- bare monoclinic HfO2(001), C atom (bonded to H, 2 C and Ru; one of 8 alike) of intact adsorbed RuCp2, coverage 0.95 per nm²: r2SCAN+rVV10 (remark: the surface is metastable, as it has a lower form; a bond of the surface opens) carbon–hydrogen bond length 1.08 Å, carbon–carbon bond length 1.43 Å, carbon–ruthenium bond length 2.17 Å, vertical position with respect to the top non-H surface atom prior to adsorption 5.6 Å